Calculated properties

AM05 gives Ta2VCr (No. 123) (remark: doubtful: it includes the strain energy of another functional's geometry) an excess enthalpy over a mechanical mixture of P4/mmm V3Cr and P4/mmm Ta3Cr of 2.621 meV per atom.